Computed values

| Formula | System | Method | Remark | 0 K dissociation energy [eV] |
|---|---|---|---|---|
| the gas-phase dissociation ZnCl2(PMe3)⁻ → ZnCl(PMe3)⁻ (as loosely held pieces) + Cl | - | ωB97M-V//ωB97X-D3(BJ) | not checked against measurements | 3.39 |
| gas-phase dissociation InMe2(dmp)⁻ (rearranged) → InMe2⁻ + dmp | dmp: 3-dimethylaminopropyl | ωB97M-V//ωB97X-D3(BJ) | not checked against measurements; the ion is at best metastable; a dipole-bound anion wouldn't show in this basis | 1.64 |
| gas-phase dissociation tBuBr⁺ (in loosely held pieces) → CH3CBrCH3⁺ + CH3 | parent molecule: tert-butyl bromide | ωB97M-V//ωB97X-D3(BJ) | not checked against measurements | 1.47 |
| gas-phase dissociation ZrF4(CO)⁺ (in loosely held pieces) → ZrF3(CO) + F⁺ | - | ωB97M-V//ωB97X-D3(BJ) | not checked against measurements; DFT may falsely share the charge between the ion's pieces | 11.69 |
| gas-phase dissociation Ti(C5Me5)(OMe)⁻ → Ti(C5Me5) + OCH3⁻ | - | ωB97M-V//ωB97X-D3(BJ) | not checked against measurements; a ground state's spin is unsure; more diffuse functions might bind the anion more | 3.65 |
| H⁻ formation from gas-phase MnH(CO)3⁻ by neutral loss of Mn(CO)3 | - | ωB97M-V//ωB97X-D3(BJ) | not checked against measurements; spin-contaminated | 3.29 |
| the gas-phase dissociation HfF4(SMe2)⁻ (in loosely held pieces) → HfF4⁻ + Me2S | - | ωB97M-V//ωB97X-D3(BJ) | not checked against measurements | 1.06 |
| gas-phase dissociation AlMe(OEt)⁻ → Al(OEt) + CH3⁻ | - | ωB97M-V//ωB97X-D3(BJ) | not checked against measurements | 2.36 |
| gas-phase H-loss channel [SnHCl2]⁺ → [SnCl2]⁺ + H | - | ωB97M-V//ωB97X-D3(BJ) | not checked against measurements | 2.78 |
| loss of Cl⁺ from gas-phase V(CF3)Cl3⁺ leaving neutral V(CF3)Cl2 | - | ωB97M-V//ωB97X-D3(BJ) | not checked against measurements | 6.57 |
| dissociation of gas-phase CdCl⁺ into Cd⁺ and Cl | - | ωB97M-V//ωB97X-D3(BJ) | not checked against measurements | 2.26 |
| loss of neutral NH2 from gas-phase Ta(NH2)⁺ to give Ta⁺ | - | ωB97M-V//ωB97X-D3(BJ) | not checked against measurements; a ground state's spin is unsure; an atom's spin-orbit lowering may be too small | 4.56 |